Calculated properties

We ran r²SCAN+rVV10//rev-vdW-DF2 on the splitting of adsorbed SiH3CH3 into adsorbed SiH2CH3 and one hydrogen adatom on Si-terminated Mo3Si(110) with silicon predeposited at an areal density of 17.7 atoms/nm² (1.35 nm² cell) (remark: the same calculation in rev-vdW-DF2 missed its lab check on clean surfaces' barriers; the surface itself rearranges; the layer rearranges into a lower form than its reference; the search may have missed a lower arrangement of the layer) and found that its reverse activation barrier from the separately adsorbed products is 1.52 eV.